Simulation summary

monoclinic Cd1 Cl1 O4 Tc1 in C2/m by r²SCAN → electron density of states mass 6.2 m_e, effective density of conduction states at 300 K 3.9e+20 per cm³, distance to the next conduction band 0.10 eV, hole mass 6.5 m_e, hole density of states mass 7.3 m_e, effective density of valence states at 300 K 5e+20 per cm³
Sr2NpO4 in Pbam by r²SCAN → electron density of states mass 7.1 m_e, effective density of conduction states at 300 K 4.7e+20 per cm³, distance to the next conduction band of its spin 0.00 eV, distance to the conduction bottom of the other spin 0.56 eV, hole mass 11 m_e, hole density of states mass 6.6 m_e